Calculated properties

Calculations on BaCa3Si2O8 (P-3m1) with r²SCAN yield a ΔE_f of -3.24 eV/atom. With r²SCAN, we obtain for ZrMn₂Fe₄Ga₆ (Immm) an average volume per atom of 14.0 Å^3/atom. With PBE linear response, we obtain for Cu₂MnAl Heusler alloy (Fm3̄m) (transition: Curie) a spin-wave bandwidth (linear response) of 200 meV. Calculations on ZnCr2O2Cl4 (P21/c) with r2SCAN+rVV10 yield a crystallographic density D_x of 3.45 g/cm^3, an E_compound − E_competing phases of 44 meV per atom and an atomisation energy per atom of 4.06 eV/atom.